Simulation summary

r2SCAN meta-GGA gives an O atom (bonded to 3 In; 2.80 Å from the defect) at an O vacancy (charge +2; the missing O was bonded to 3 In and 1 Ga; nearest metals Ga at 2.2 Å, In at 2.2 Å, In at 2.3 Å, In at 2.6 Å and Ga at 3.4 Å) in amorphous InGaZnO4 (remark: not checked against measurements; a learned potential made the glass; without the cell's charged background, about 0.2 eV higher per unit of positive charge; with the core hole its sign may differ) a ΔE_B(O 1s, initial state) with respect to the pristine-film O average of 0.08 eV and an initial-state ΔBE(O 1s) vs. the same atom without the defect of 0.36 eV.